Calculated properties

GGA-PBE gives ordered Sc0.5Al0.5N [#123] (biaxial ε_∥ = -1%, (001) plane) (remark: doubtful) a total (electronic + ionic) dielectric constant of 334.1.

GGA-PBE gives rock-salt MgS [Fm-3m] (at 2.5 GPa) a total (electronic + ionic) dielectric constant of 14.3. Experimentally, MgS (rock salt, Fm-3m) at ambient pressure has a static permittivity of 11.

GGA-PBE predicts that 4H-SiC (biaxial ε_∥ = +3%, (0001) plane) has a total (electronic + ionic) dielectric constant of 10.9. In the lab, unstrained SiC (4H, P63mc) shows a static permittivity of 9.66 (300 K).

GGA-PBE gives Cu2InScO4 [#164] (remark: doubtful) a total (electronic + ionic) dielectric constant of 11.9.